DFT results

PtTe (R-3m), (0001) surface / r2SCAN+D4 / work function Φ 4.72 eV
DyMgB4 (Cmmm), (010) surface / r2SCAN / work function Φ 2.98 eV
NiMoN2 (P63/mmc), (10-14) surface / r2SCAN / work function Φ 4.82 eV
AgCu7(013) surface (Pmmm) / r2SCAN / work function Φ 4.65 eV
Co8Sn (I4/mmm), (301) surface / r2SCAN / work function Φ 4.77 eV
Fe8Sn(02-21) surface (R-3) / r2SCAN / work function Φ 3.98 eV
BaLa2Mn3Sn3(001) surface (P4/nmm) / r2SCAN / work function Φ 1.75 eV
Nb6Zr(32-51) surface (R-3) / r2SCAN / work function Φ 3.51 eV